First-principles data

Sc4Ga5Si3 (scandium gallium silicide) [Cm] was studied in PET-OMAD-S (machine-learned potential), where its E_form equals -0.5 eV atom⁻¹.
intermetallic ZrCoNiZn [F-43m] (+1% uniaxial strain along [111], other dimensions held) was studied in DFT-r2SCAN, where its D(E) averaged from about 0.2 eV below to about 0.2 eV above EF equals 0.822 states/eV per atom, its Fermi-surface average of vF equals 3.073 10⁵ m/s, its energy relative to the unstrained structure equals 1.132 meV atom⁻¹ and its axial stress under uniaxial loading (tensile positive) equals 2.581 GPa.
intermetallic YZr3 [P-6m2] was studied in DFT-PBEsol, where its bulk resistivity at room temperature equals 74 micro-ohm cm.
FeSc3N (iron scandium nitride) [Pm-3m] was studied in PET-OMat-S (machine-learned potential) (remark: without LO-TO splitting), where its highest-frequency Γ mode without LO–TO splitting equals 458 cm⁻¹.
Within SevenNet-l3i5 (machine-learned potential), Cu3PSe4 [P-43m] is found to have a shear modulus (VRH average) of 16.27 GPa, a Young's modulus (Voigt–Reuss–Hill average) of 45.07 GPa, an elastic stiffness constant C11 of 78.93 GPa, an elastic stiffness constant C12 of 58.16 GPa, an elastic stiffness constant C44 of 22.00 GPa and a ν (Hill average) of 0.385.
Within DFT (LDA), ZrTe2 (zirconium telluride) [R-3m] (-1% biaxial strain in the (0001) plane) is found to have a D(E) averaged from about 0.2 eV below to about 0.2 eV above EF of 0.320 states/eV per atom, a Fermi-surface average of vF of 4.868 10⁵ m/s, an energy relative to the unstrained structure of 1.367 meV atom⁻¹ and an average in-plane stress (tensile positive) of -0.864 GPa.
Within mBJ, ordered Sc0.5In0.5N [Pmmn] is found to have a hole eff. mass (directional harmonic avg.) of 0.658 m_e.
Mo3C2P [R32] was studied in DFT-PBEsol, where its E_form equals -0.2 eV atom⁻¹.
RbAuC2 [P4/mmm] (-1.5% uniaxial strain along [001]) was studied in PET-OMat-S+D3(BJ) (machine-learned potential), where its energy relative to the unstrained structure equals 6.858 meV atom⁻¹ and its axial stress under uniaxial loading (tensile positive) equals -5.775 GPa.
Within r²SCAN+D3(BJ), Cu2TiCl6 (copper titanium chloride) [R3] (remark: doubtful) is found to have an electron band mass of 3.80 m_e.
A15 Nb3Ir was studied in DFT-HSE06, where its D(E) averaged from about 0.4 eV below to about 0.4 eV above EF equals 0.501 states/eV per atom.
Within DD-PBE0, Tl2PbGeBr6 [R3] is found to have a computed band gap of 3.3 eV.
Within DFT-PBEsol, RbNa2H3 [Immm] (+1.5% uniaxial strain along [001]) is found to have a minimum optical phonon frequency ω_min at the Γ point (imaginary modes negative) of 72.76 cm⁻¹.
Within DFT (LDA), Sn3PtS3Se5 [P3m1] (remark: doubtful: the gap is so narrow that the bands may be inverted) is found to have a hole eff. mass (directional harmonic avg.) of 1.118 m_e.
Within HISS+SOC, ordered HfTa0.5Nb0.5Ge [P-4m2] is found to have a computed band gap of 0.0 eV.
Within MACE-MPA-0 (machine-learned potential), W2SO5 [P4mm] (+0.5% biaxial strain in the (110) plane) (remark: doubtful: it relaxed to a cell whose proportions differ from the given one's by over 8%) is found to have a volume per atom of 23 A^3/atom.